{"compound": "orthorhombic ordered Hf1.5Zr1.5Co2", "space_group": "Amm2", "method": "r2SCAN meta-GGA", "per-atom electron population of the occupied Hf(5d) states": 3.1, "Hf 5d-band center vs. E_F (occupied states) [eV]": -1.92, "per-atom electron population of the occupied Zr(4d) states": 3.2, "Zr 4d-band center vs. E_F (occupied states) [eV]": -2.04, "per-atom electron population of the occupied Co(3d) states": 7.9, "Co 3d-band center vs. E_F (occupied states) [eV]": -1.95}
{"compound": "tetragonal FeGdO4", "space_group": "I41/amd", "method": "HSE06 hybrid DFT", "calculated band gap E_g [eV]": 1.59}